Formula & Space group & Case & Functional & Remark & Result \\
\hline
ordered Ta$_{0.5}$Nb$_{0.5}$Pt$_4$ & Cmmm & - & optB88-vdW & doubtful: it includes the strain energy of another functional's geometry & formation energy -0.35 eV atom⁻¹ \\
In$_2$S$_2$Se & R-3m & - & RPA@r²SCAN & - & formation energy -0.73 eV atom⁻¹ \\
LaFe4Al8 & I4/mmm & spins alternating (110) planes & PBEsol & - & density of states within about 0.4 eV of the Fermi energy 0.614 states/eV per atom; highest spin magnetic moment among all atomic sites 1.461 μ_B; energy difference E − E(FM start) -1.46 meV per Fe atom \\
Ga$_3$PdAgRhY$_3$ & P-6 & uniaxial strain ε = +0.75% along [11-20] & CHGNet 0.3.0 (machine-learned potential) & - & average volume per atom 20.5 Å³/atom \\
TaZr$_3$Se$_8$ & P-3m1 & - & HSE06 & - & density of states within about 0.4 eV of the Fermi energy 0.213 states/eV per atom \\
Ir$_3$Ag$_3$Co$_2$ & Amm2 & - & MACE-MPA-0 (machine-learned potential) & - & average volume per atom 14.9 Å³/atom \\
Hg$_4$Cd$_2$Se$_3$Te$_3$ & P3m1 & - & r2SCAN & - & C$_{44}$ 12.08 GPa; ν$_H$ 0.360; v$_L$ (polycrystal) 2.986 km/s; shear sound speed (polycrystalline) 1.398 km/s; Debye temperature Θ$_D$ from the average sound velocity 147.0 K \\
CaMg5Se6 & C2/m & +1.6% biaxial strain in the (100) plane & r²SCAN-L & - & average electron effective mass 0.37 m₀ \\
PtTiSe$_2$Te$_2$ & P3m1 & uniaxial strain ε = +3% along [1-100] & rev-vdW-DF2 & - & computed energy band gap 0.00 eV \\
Sn3C6Si5 & R3m & - & PBEsol & - & average volume per atom 14.5 Å³/atom \\
ScRh4In3 & Pmmm & - & MS-B86bl & - & density of states within about 0.2 eV of the Fermi energy 0.294 states/eV per atom \\
ordered Cd$_{0.2}$Zn$_{0.8}$O & I4/mmm & +1% (001) biaxial strain & HSE06 & - & average volume per atom 10.7 Å³/atom \\